Calculated properties

[r2SCAN] Hf2TiN3 (I4/mmm): magnetic moment per atom = 0.0 μ_B/atom